First-principles data

We ran r²SCAN+D3(BJ)-ATM on the (110) surface of Ga2AuRhSr (#129) (4.4 Å film) and found that its surface energy is 1.24 J/m².
When the (100) surface of HfNi2Ge2 (#139) (7.6 Å film) is calculated with SevenNet-0 (machine-learned potential), the surface energy is 1.34 J/m².